First-principles data

crystal & symmetry & system & functional & remark & formation energy [eV] \\
\hline
Sn5S6Se4 & P3m1 & neutral S vacancy (site 2 of 6), 45-atom cell, from the pure elements & r2SCAN meta-GGA & doubtful: it includes the strain energy of another functional's geometry & 1.52 \\
Hf2ZrPd9 & P4/mmm & neutral Hf vacancy, 24-atom cell, from the pure elements & r2SCAN meta-GGA & - & 3.70 \\
ScCu9Al2 & C2/m & neutral Cu vacancy (7-fold site), 36-atom cell, from the pure elements & BEEF-vdW & doubtful: it includes the strain energy of another functional's geometry & -0.69 \\
HfZrTa2Ge2 & I4mm & neutral Zr vacancy, 30-atom cell, from the pure elements & r2SCAN+rVV10+SOC & doubtful: it includes the strain energy of another functional's geometry & 4.81 \\
SrGa6 & P4/mmm & neutral interstitial H, 28-atom cell, Sr-rich & HSE06 hybrid DFT & doubtful: it includes the strain energy of another functional's geometry & 1.64 \\
Sc3Ir2Sn & P4/mmm & neutral Ir vacancy, 24-atom cell, from the pure elements & r2SCAN meta-GGA & - & 2.66 \\
Al6PAs5 & C2 & neutral Al vacancy (site 1 of 3), 48-atom cell, from the pure elements & HSE06 hybrid DFT & - & 5.01 \\
TiCrC & R3m & neutral Cr vacancy, 36-atom cell, from the pure elements & HSE06 hybrid DFT & doubtful: it includes the strain energy of another functional's geometry & 1.03 \\
AgCuIn4 & Cccm & neutral In vacancy (site 2 of 2), 36-atom cell, from the pure elements & GGA-PBEsol & - & 0.79 \\
Pb4S3Se & Pmmm & neutral S-on-Se antisite, 32-atom cell, from the pure elements & r2SCAN+rVV10 & - & -0.15 \\
Co3CuAl4 & P4/mmm & neutral Al vacancy (13-fold site), 32-atom cell, from the pure elements & PET-OMat-S (machine-learned potential) & - & 2.28 \\
Sr2CdAs2 & Cmc21 & neutral Cd vacancy, 30-atom cell, from the pure elements & HSE06 hybrid DFT & doubtful: it includes the strain energy of another functional's geometry & 2.91 \\